DFT results

[HISS] SiO2/Si0.75Ge0.25(001) strained to Si, Si dangling bond (backed by two Si and one Ge, a model of the Pb1 centre) near the interface, 1.0 Å into the Si0.75Ge0.25 from interface 1, total charge -1, reaction: Si-H + H in a bond of the channel → bare Si + H2 (remark: one path at one site in one model; the bonds that change differ from those named; the same calculation in HSE06 missed its lab check): energy of the transition state relative to the neutral dangling bond alone, H2 in the gas and an electron at the conduction edge of Si0.75Ge0.25 = 1.33 eV